DFT-PBEsol gives tetragonal CaLa2Hg3 (P4/mmm) a V/N of 28 Å³/atom. hybrid DFT (HSE06) predicts that Al4AsSbBi2 (P2/m) (at 1 GPa) has a V/N of 23 Å³/atom.